Formula  System  Functional  Remark  Result
Al2O3 film on the GaN(0001) substrate  O atom (bonded to 2 Al at 1.80 to 1.81 Å and 1 Ga at 2.05 Å; 1.5 Å from the defect's centre; 0.8 Å into the amorphous Al2O3 from the interface at the Ga face (0001) of GaN) at an O vacancy (charge +2; 0.8 Å into the amorphous Al2O3 from the interface at the Ga face (0001) of GaN) in a stack  r²SCAN ΔSCF on HSE06 geometries  atoms' shifts narrowly missed their lab check; one small model of the interface; the glass has partly ordered; includes a wider rearrangement of the stack  O 1s core-level shift with respect to the mean binding energy in the interior of a-Al2O3 without the defect 0.73 eV
a-HfO2-coated a-SiO2  O atom (bonded to 3 Hf at 2.02 to 2.21 Å; 2.0 Å from the defect's centre; 3.5 Å into the amorphous HfO2 from the interface) at an O vacancy (charge 0; 2.7 Å into the amorphous HfO2 from the interface) in a stack  r²SCAN ΔSCF on HSE06 geometries  atoms' shifts narrowly missed their lab check; one small model of the interface  O 1s core-level shift with respect to the mean binding energy in the interior of a-HfO2 without the defect 0.15 eV
amorphous 4:2:3 indium-gallium-zinc oxide  O atom (neighbours Ga at 1.86 Å (which has 4 O), Ga at 1.87 Å (4 O), In at 2.18 Å (6 O)), no defects, quench #3  HSE06 ΔSCF on r²SCAN geometries  not checked against measurements; a learned potential made the glass  core-electron binding energy shift ΔCEBE of O 1s from the O mean in the defect-free film 0.27 eV
amorphous oxide of In and Ga in the atomic ratio 1:2  O atom (of a hydroxyl; neighbours In at 2.14 Å (which has 6 O), In at 2.24 Å (6 O), In at 2.31 Å (5 O); H at 0.971 Å; 0.97 Å from the defect) at interstitial H (charge -1; as a hydroxyl; nearest metals In at 2.4 Å, In at 2.7 Å, In at 2.7 Å, In at 2.8 Å and In at 3.0 Å)  LAK ΔSCF on r²SCAN geometries  a learned potential made the glass; it may ionize in a larger cell; metals trap two of the electrons, and in HSE06 such forms are almost never as stable as charge +1; includes a lasting rearrangement of the glass; without the cell's charged background, about 0.2 eV higher per unit of positive charge  core-electron binding energy shift ΔCEBE of O 1s from the O mean in the defect-free film 1.01 eV
amorphous form of InGaZnO4  O atom (of a hydroxyl; neighbours Ga at 2.02 Å (which has 5 O), Zn at 2.02 Å (5 O), Ga at 2.08 Å (5 O); H at 0.970 Å; 0.97 Å from the defect) at interstitial H (charge +1; as a hydroxyl; nearest metals Ga at 2.4 Å, Ga at 2.7 Å, Zn at 2.7 Å, Ga at 2.8 Å and Ga at 3.2 Å)  r²SCAN ΔSCF  a learned potential made the glass; includes a lasting rearrangement of the glass; without the cell's charged background, about 0.2 eV higher per unit of positive charge  core-electron binding energy shift ΔCEBE of O 1s from the O mean in the defect-free film 1.97 eV
GaN(0001) with 75% OH and 25% H2O on the top-layer Ga sites  O atom (in ClMoO2; bonded to Mo; accepting an H bond from O; one of 2 alike) of the adsorbed product of the step O-H* + MoO2Cl2 → O-MoO2Cl* + HCl, surface coverage 0.95 nm⁻²  HSE06 ΔSCF on r²SCAN+rVV10 geometries  not checked against measurements; the slab has an unscreened polarization field; the surface is metastable, as it has a lower form; the product may have lower forms  chemical shift ΔE_b of the oxygen 1s binding energy relative to oxygen bonded to molybdenum in MoO2Cl2 vapour -3.43 eV
monoclinic HfO2(010) between TiN(001) electrodes  O atom (bonded to 1 Ti at 2.25 Å and 4 Hf at 2.27 to 2.50 Å; 2.2 Å into the monoclinic HfO2(010) from the electrode's outer plane) in a stack  LAK ΔSCF on r²SCAN geometries  atoms' shifts narrowly missed their lab check; one small model of the interface; the stack has a lower, rebuilt form; the shift's zero is unsure by a few tenths of an eV  ΔE_B(O 1s) relative to the m-HfO2(010) average taken 3–5.5 Å from the metal electrode 0.07 eV
A-type lanthanum oxide  interstitial H atom, charge -1, atom: O with 4 La at 2.36 to 2.48 Å, 4.6 Å from the defect  PBEsol ΔSCF on r²SCAN geometries  such values missed their lab check  O 1s core-level shift relative to the same site in the perfect crystal -0.14 eV; O 1s binding energy minus its site-averaged value in the defect-free lattice -0.01 eV
amorphous oxide of In and Ga in the atomic ratio 1:1  O atom (neighbours Ga at 1.88 Å (which has 3 O), In at 2.12 Å (6 O), In at 2.17 Å (6 O); 3.1 Å from the defect) at an O vacancy (charge 0; the missing O was bonded to 1 In and 2 Ga; nearest metals Ga at 1.5 Å, Ga at 1.6 Å, In at 2.3 Å, In at 3.5 Å and Ga at 3.6 Å)  HSE06 ΔSCF on r²SCAN geometries  not checked against measurements; a learned potential made the glass; includes a lasting rearrangement of the glass  core-electron binding energy shift ΔCEBE of O 1s from the O mean in the defect-free film -0.48 eV
amorphous 1:1:4 indium-gallium-zinc oxide  O atom (neighbours Ga at 1.84 Å (which has 4 O), Zn at 1.99 Å (4 O), Zn at 2.02 Å (4 O)), no defects, quench #1  HSE06 ΔSCF on r²SCAN geometries  not checked against measurements; a learned potential made the glass  core-electron binding energy shift ΔCEBE of O 1s from the O mean in the defect-free film -0.31 eV
amorphous 2:1:1 indium-gallium-zinc oxide  O atom (neighbours Zn at 1.93 Å (which has 4 O), In at 2.09 Å (4 O), In at 2.29 Å (5 O), Zn at 2.42 Å (5 O); 2.71 Å from the defect) at an O vacancy (charge +2; the missing O was bonded to 2 In and 1 Ga; nearest metals In at 2.2 Å, Ga at 2.7 Å, Zn at 2.7 Å, In at 2.7 Å and Zn at 3.0 Å)  HSE06 ΔSCF on r²SCAN geometries  not checked against measurements; a learned potential made the glass; without the cell's charged background, about 0.2 eV higher per unit of positive charge  core-electron binding energy shift ΔCEBE of O 1s from the O mean in the defect-free film 0.34 eV
a-HfO2-coated a-InGaZnO4  O atom (bonded to 1 In at 2.10 Å and 2 Hf at 2.14 to 2.25 Å; 0.4 Å into the amorphous InGaZnO4 from the interface) in a stack  HSE06 ΔSCF  atoms' shifts narrowly missed their lab check; one small model of the interface  oxygen 1s binding energy minus its average over the interior of the amorphous InGaZnO4 layer -1.50 eV